Calculated properties

Crystal & System & Functional & Bader charge of the reacting W atom at the transition state [e] & Bader charge of the reacting Hf atom at the transition state [e] & Bader charge of the reacting N atom at the transition state [e] \\
\hline
clean (110) surface of tungsten & reaction Hf(NMe2)4 → Hf(NMe2)3* + NMe2* (Hf(NMe2)4 = tetrakis(dimethylamido)hafnium) at a full inhibitor layer of butanal (bound by butanal → C4H7O* + ½ H2; 4.0 per nm²), less one molecule per cell,, 1.48 nm² cell & r2SCAN+rVV10 & 0.39 & 2.44 & -1.17 \\